Task: estimate the DFT-PBE result for AlWMo (space group #44).
Answer: longest Mo–X distance (X = first-shell neighbor) 2.900 Å

Q: What does DFT-PBE give for TaMo2Cu2Al6 (space group Cm) (-1.6% biaxial strain in the (001) plane)?
A: The longest Mo–X distance (X = first-shell neighbor) is 2.904 Å and the strain perpendicular to the (001) plane is 1.619 %.